Si, complex formed by a substitutional Al impurity and a substitutional Au impurity, N↑ − N↓ equivalent to 1 μB at q = +1 and 2 μB at q = 0 by HSE06 (remark: the spin is unsure; such energies were too low in their lab check) → E_em for electron capture at q = +1 (vertical, if radiative) 0.91 eV, vertical absorption energy for exciting an electron from the defect at charge 0 to the conduction band 1.06 eV, vertical photoluminescence energy for hole capture at charge 0 0.08 eV, vertical photoionisation energy for hole release from charge state +1 0.23 eV
amorphous phase of In-Ga-Zn-O with 2:1:2 cation stoichiometry, O atom (bonded to 2 In and 2 Zn; 3.43 Å from the defect) at interstitial H (charge +1; as a hydroxyl; nearest metals Zn at 2.4 Å, Zn at 2.5 Å, In at 2.8 Å, Ga at 3.0 Å and In at 3.1 Å) by r²SCAN (remark: such values missed their lab check; a learned potential made the glass) → ¹⁷O quadrupole coupling C_Q (eQV_zz/h) 2.81 MHz, asymmetry parameter of the nuclear quadrupole interaction 0.39
amorphous In-Ga-O with In:Ga = 2:1, In atom (with a share of the trapped electrons; neighbours O at 2.10, 2.14, 2.16 and 2.32 Å; nearest metal In at 2.79 Å; 2.38 Å from the defect) at interstitial H (charge -1; as a hydroxyl; nearest metals Ga at 2.4 Å, In at 2.4 Å, Ga at 2.4 Å, In at 2.7 Å and Ga at 2.7 Å) by HSE06 on r²SCAN geometries (remark: such values missed their lab check, which had only other elements; a learned potential made the glass; the structure isn't a minimum in HSE06; metals trap two of the electrons, and in HSE06 such forms are almost never as stable as charge +1) → ¹¹⁵In quadrupolar coupling constant C_Q 387 MHz, asymmetry parameter of the nuclear quadrupole interaction 0.40
clean Ru(0001) surface, F atom (bonded to Mo, and to Ru of the surface; F-Mo 2.10 Å, F-surface Ru 2.19 Å; one of 2 alike) of intact adsorbed MoF6, areal coverage of 0.99 per square nanometer by r²SCAN on r²SCAN+rVV10 geometries (remark: at best metastable, as a reacted form is lower) → initial-state Bader charge of F (no core hole) -0.65 e, q_Bader(F) with the core hole (hole charge included) -0.03 e, screening electrons gained by the adsorbate with the core hole (Bader count, which overstates charge transfer) 0.59
InGaZnO4 (P2/m), complex formed by Hf on the In site and an O self-interstitial, Ga and Zn ordered in rows, charge 0, spin 1/2, on the In site with 6 O at a mean 2.19 Å, about Cs symmetry, nucleus: In with 6 O at 2.09 to 2.25 Å, 4.45 Å from the atom with the most spin, mean of 2 alike by r²SCAN on HSE06 geometries (remark: this charge is never the stable one) → quadrupolar coupling constant C_Q of ¹¹⁵In 218 MHz, net spin within the atom's Voronoi cell 0.002 electrons
gas-phase dissociation Ga(SiMe3)Cl2⁻ → Ga(SiMe3)Cl + Cl⁻ by ωB97M-V//ωB97X-D3(BJ) (remark: not checked against measurements) → 0 K dissociation energy 1.92 eV
monoclinic (P21/c) HfO2 with Si on 18.8% of the cation sites, stress-free, one quasi-random Hf26Si6O64 cell by r²SCAN (remark: the monoclinic phase is strongly distorted) → direction-averaged clamped-strain static permittivity 20.2, ε_min^S (static, smallest principal value) 16.9, intermediate principal static κ at fixed strain 21.2, highest principal static relative permittivity at constant strain 22.5
the reaction RhO(CH2CHCH2)* → Rh(CH2CHCH2)* + O* on Rh(111) by rev-vdW-DF2 (remark: this method puts whole depositions too far uphill) → energy change of the surface reaction, each species adsorbed on its own -0.05 eV
K in place of Ba at the 180° domain wall on (100) in tetragonal BaTiO3, with a and b clamped to SrTiO3, charge -1, defect at (0, 0, 0) of the non-polar parent's cell, one defect per 65 Å² of wall by LDA on r²SCAN+rVV10 geometries (remark: not checked against measurements; uncorrected for its images' field, which can attract the wall) → defect binding energy at the domain wall, where positive values favour binding 0.002 eV, unsigned energy difference of the defect between the two domains 0.000 eV
unsupported 3-cation-layer slab model of the (110) surface of cubic fluorite CeO2 (Fm-3m), zero adsorbate coverage by HSE06 on r²SCAN+rVV10 geometries (remark: not checked against measurements; the k-mesh can miss a band edge) → χ (bulk CBM, two-surface average) 2.42 eV
gas-phase EI fragmentation CH2FCH2 + e⁻ → [C2H4]⁺ + F + 2e⁻, parent molecule: 2-fluoroethyl radical by r²SCAN-D4//ωB97X-D3(BJ) (remark: not checked against measurements) → thermodynamic threshold (T = 0 K) 12.43 eV
amorphous phase of In-Ga-Zn-O with 1:1:4 cation stoichiometry, O atom (bonded to 1 Ga and 3 Zn; 2.79 Å from the defect) at an O vacancy holding one H (charge -1; as H on metal; the missing O was bonded to 1 In and 3 Zn; nearest metals Ga at 1.5 Å, In at 1.8 Å, Zn at 2.5 Å, Zn at 2.6 Å and Zn at 3.3 Å) by HSE06 on r²SCAN geometries (remark: such values missed their lab check; a learned potential made the glass; metals trap two of the electrons, and in HSE06 such forms are almost never as stable as charge +1) → ¹⁷O quadrupole coupling C_Q (eQV_zz/h) 2.82 MHz
SiO2 (P3121), α-quartz structure, uniaxial tension along [10-1-1], all other stress components relaxed by r²SCAN (remark: the indices depend on the axes' setting, which may be turned 180° about c from the usual one; past the peak, where the crystal may have given way) → true tensile stress at 5% strain 4.64 GPa
Mg substituting for Al at the 180° domain wall on (21-30) in wurtzite AlN, IDB* kinked at intervals of 2½ cells, wall step carried by those kinks, -2% equibiaxial strain normal to P, charge -1, areal defect density on the wall of 1 per 81 Å² by r²SCAN+rVV10 (remark: not checked against measurements; a deeper place may be missing; uncorrected for its images' field, which can attract the wall) → defect binding energy at the domain wall, where positive values favour binding 0.050 eV
aqueous cleavage of the Si-Si bond of SiH2(OH)-SiH2CH3 (a cluster model of carbon-doped silicon) by HF, explicit solvation by 3 further H2O, 1 mol dm⁻³ etchant, by an associative mechanism by ωB97M-V/SMD//B3LYP-D4 (remark: this method missed its lab check) → reactant complex (RC) electronic energy relative to infinitely separated reactants -31.3 kJ/mol, electronic energy of TS1 (Si–F bond formation and 2 H transfers) relative to the separated reactants 2.2 kJ/mol, relative electronic energy of the adduct intermediate (separated reactants set to zero) -1.7 kJ/mol, electronic energy of the second transition state relative to the separated reactants (Si-Si breaks and H transfer) 52.2 kJ/mol, product complex (PC) electronic energy relative to infinitely separated reactants -151.8 kJ/mol
gas-phase dissociation SiMeF2 → SiMeF + F by CCSD(T)//ωB97X-D3(BJ) (remark: not checked against measurements) → bond dissociation energy at 0 K 5.17 eV
HfCuGa (P63/mmc), r2SCAN-optimized geometry by r²SCAN with spin–orbit coupling + Boltzmann transport with a constant mean free path (remark: the same calculation in r2SCAN missed its lab check; the lattice has imaginary phonons at 295 K in one or more functionals) → apparent Hall density at T = 295 K based on the magnitude of the average R_H 2.87 ×10²² cm⁻³, Hall mobility at 295 K divided by the mean free path in nm 2.03 cm²/Vs
amorphous Si3N4 surface with 4.3 NH2 nm⁻² and 4.3 NH nm⁻², reaction N-H* + Si2Cl6 → N-Si(SiCl3)Cl2* + HCl, 1.16 nm² surface unit cell by HSE06-D3(BJ)//r²SCAN+rVV10 (remark: r2SCAN+rVV10 missed its lab check on barriers; its edge-sharing tetrahedra may be unusually reactive; one patch of a glass that a learned potential made; the slab has a lower form) → saddle-point energy relative to the isolated reactants -0.79 eV
Si(001) surface with a 2×1 surface unit cell and H termination, reaction Si2H6(g) + H* → SiH3* + SiH4(g) (exchange with a surface group; the molecule's Si atom gives one of its own H atoms to the leaving group, and takes the surface's) at a surface Ge atom next to Si, surface cell area 2.36 nm² by transition-state theory on rev-vdW-DF2//r²SCAN+rVV10 (remark: not checked against measurements; a higher saddle may lie on the way) → lg(r/s⁻¹) per free surface site, gas → TS, 1 Torr, 400 °C -8.0, lg(r/s⁻¹) per free surface site, gas → TS, 1 Torr, 600 °C -5.4, lg(r/s⁻¹) per free surface site, gas → TS, 1 Torr, 800 °C -3.7, lg(r/s⁻¹) per free surface site, gas → TS, 1 Torr, 1000 °C -2.6, base-10 logarithm of the rate constant (s⁻¹) at 400 °C, with the adsorbed state as the initial state 0.3, base-10 logarithm of the rate constant (s⁻¹) at 600 °C, with the adsorbed state as the initial state 3.2
surface reaction SiH4* + Cl* → SiH3* + HCl* on the Si-terminated TaSi2(10-12) surface by harmonic transition-state theory on r²SCAN+rVV10//rev-vdW-DF2 (remark: the same calculation in rev-vdW-DF2 missed its lab check on barriers; only an estimate, as no saddle converged) → log10 of the forward rate constant in s⁻¹ at 200 °C, per site at unit coverages -4.7, log10 of the forward rate constant in s⁻¹ at 300 °C, per site at unit coverages -1.4, log10 of the forward rate constant in s⁻¹ at 400 °C, per site at unit coverages 0.9, log10 of the reverse rate constant in s⁻¹ at 300 °C, per site at unit coverages 6.7
the reaction CHOH* → HCO* + H* on Cu(111) by harmonic transition-state theory on optB88-vdW//rev-vdW-DF2 (remark: the same calculation in rev-vdW-DF2 missed its lab check on barriers) → log10 k_fwd (s⁻¹) at 200 °C 7.8, log10 k_fwd (s⁻¹) at 300 °C 8.7, log10 k_fwd (s⁻¹) at 400 °C 9.4, log10 of the reverse rate constant in s⁻¹ at 300 °C, per site at unit coverages 5.8
reaction Ni(iPr-amd)* + H* → Ni* + HiPr-amd* on Si-terminated NiSi2(111), HiPr-amd: N,N'-diisopropylacetamidine, iPr-amd: N,N'-diisopropylacetamidinate by optB88-vdW//rev-vdW-DF2 (remark: the same calculation in rev-vdW-DF2 missed its lab check; a much lower path may exist) → transition-state energy relative to the separately adsorbed reactants 1.68 eV
baddeleyite-type HfO2, H interstitial, spin magnetic moments of 0 and 1 μB in charge states +1 and 0, respectively, metastable in charge state 0 by HISS (remark: one charge is never the lowest (negative U); such values missed their lab check) → vertical absorption energy for exciting an electron from the defect at charge 0 to the conduction band 1.48 eV
F2 on O-precovered Ir(111) (quarter monolayer, fcc hollows, 2×2 periodicity), coverage 0.98 per nm², reacted: split into 2 × F (on Ir), 1 F-F bond opened by rev-vdW-DF2 (remark: not checked against measurements) → reactive adsorption energy relative to the gas-phase molecule (negative = exothermic) -5.13 eV
Ti–O bond cleavage in Ti(OH)3-OTi(OH)3 (TiO2 cluster model) by HO2⁻ in aqueous solution with the anion's O–O bond left intact, 3 additional explicit waters, etchant concentration 1 mol/L, via initial coordination of the entering group to the metal by PBE0-D3(BJ)/SMD//B3LYP-D4 (remark: this method missed its lab check; includes the metal's uptake of water; the metal may hold too few waters; forms with a further bridge, which can be much lower, were left out) → free energy of intermediate 3 with respect to the isolated reactants at 25 °C (bond not yet cleaved, metal bearing a new group other than water) -78.0 kJ/mol, G_rel of the 4th TS (H transfer, 25 °C, zero at separated reactants) -33.9 kJ/mol, Gibbs energy of the fourth intermediate relative to the separated reactants (with the bond whole and a new group other than water on the metal, 25 °C) -51.8 kJ/mol, ΔG of TS5 (Ti–O cleavage) vs. separated reactants at 25 °C -25.7 kJ/mol, G_rel of the product complex (25 °C, reference: infinitely separated reactants) -49.5 kJ/mol
wurtzite AlN with Gd on 8.33% of the cation sites, (0001) film at -1% biaxial strain, one quasi-random Al44Gd4N48 cell, lowest unconstrained path found for polarization reversal in 48 formula units by HSE06 on r²SCAN+rVV10 geometries (remark: not checked against measurements) → energy barrier for polarization reversal 67.9 meV per formula unit
electron-attachment-induced cleavage of vapor-phase SiHF2Br into neutral SiHFBr and the atomic fluorine anion by r²SCAN-D4//ωB97X-D3(BJ) (remark: not checked against measurements) → thermodynamic threshold (T = 0 K) 3.30 eV
Si2N2O (Cmc21), vacancy of Si next to interstitial H, charge -2, spin 1/2, about C1 symmetry, nucleus: O with 2 Si at 1.62 to 1.63 Å, 2.7 Å from the atom with the most spin by DD-PBE0 on HSE06 geometries → isotropic ¹⁷O HFCC -2.73 MHz, axial component of the ¹⁷O hyperfine tensor, (A∥ − A_iso)/2 -1.82 MHz, e²qQ/h for ¹⁷O -5.29 MHz, net spin within the atom's Voronoi cell 0.008 electrons
the gas-phase silylation Rh(CH2CHCHCH2)Cp + SiH4 → Rh(CH2CHCHCH2)(SiH3) + CpH by r²SCAN-D4//ωB97X-D3(BJ) (remark: not checked against measurements; the saddle lies below the separated products; part of the path wasn't followed, so the barrier may be higher; a far lower saddle may exist) → ΔH‡(298 K) relative to separated reactants on the singlet surface 97.2 kJ/mol
NbF5* + SiCl3* -> NbF4* + SiCl3F* on Si-terminated NbSi2 (10-12) by optB88-vdW//rev-vdW-DF2 (remark: this method puts whole depositions too far uphill) → energy change of the surface reaction, each species adsorbed on its own -0.27 eV
clean Co(0001) surface, surface Co atom (bonded to 9 Co, and to Hf of the adsorbate; 0.1 Å below the adsorbate-free surface's top heavy atom) beside the adsorbed product of the step HfCl4 → HfCl3* + Cl*, areal coverage of 1.19 per square nanometer by PBEsol ΔSCF on r²SCAN+rVV10 geometries (remark: its lab check passed, but had no case like this; the product may have lower forms; about the mean of a spin-split line) → Co 2p3/2 relative binding energy (substrate line set to zero) 0.05 eV
amorphous In-Zn-O with In:Zn = 2:1, In atom (neighbours O at 2.02, 2.08, 2.16 and 2.18 Å; H at 1.85 Å; nearest metal In at 3.17 Å; 1.85 Å from the defect) at an O vacancy holding one H (charge -1; as H on metal; the missing O was bonded to 3 In; nearest metals In at 1.5 Å, In at 2.1 Å, In at 2.4 Å, Zn at 2.4 Å and In at 3.6 Å) by LAK ΔSCF on r²SCAN geometries (remark: not checked against measurements; a learned potential made the glass; it may ionize in a larger cell; metals trap two of the electrons, and in HSE06 such forms are almost never as stable as charge +1; includes a lasting rearrangement of the glass; without the cell's charged background, about 0.2 eV higher per unit of positive charge) → In 3d core-level shift (CLS) from the mean In binding energy in the pristine film -0.19 eV